| Compound | Case | Theory | Computed gap between the highest occupied and lowest unoccupied levels [eV] |
|---|---|---|---|
| Zr2TiPdTe8 | sheet | HSEsol | 0.199 |